DFT results

With RPBE, we obtain for interstitial C at the Σ9 (221)[1-10] symmetric tilt grain boundary in fluorite CoSi2 (with 0.79 solute atoms per square nanometre) (remark: not checked against measurements) a segregation energy from the same sort of site in bulk CoSi2 (negative if bound) (most stable site) of -0.58 eV.